formula; symmetry; case; theory; V/N [Å3/atom]
ScInN2; Pmm2; -1.5% biaxial strain in the (001) plane; MACE-MPA-0 (machine-learned potential); 12.0
rhombohedral Co3 Ni1 Si4; R3; (0001)-plane biaxial strain: -3%; PBEsol; 10.3